First-principles data

| compound | symmetry | case | method | remark | b(⁹¹Zr) (axial hf coupling, A∥ = a + 2b) [MHz] |
|---|---|---|---|---|---|
| monoclinic zirconium oxide | #14 | O vacancy complexed with a C-on-O substitution, charge -1, spin 1/2, on the O site with 4 Zr at a mean 2.21 Å and the O site with 3 Zr at a mean 2.09 Å, about C1 symmetry, nucleus: Zr with 6 O at 2.10 to 2.30 Å and 1 C at 2.19 Å, 6.19 Å from the atom with the most spin | PBEsol on HSE06 geometries | hardly checked against measurements for such a metal; the orbital term is left out, and may be large; the isotropic part lacks core polarization | -1.43 |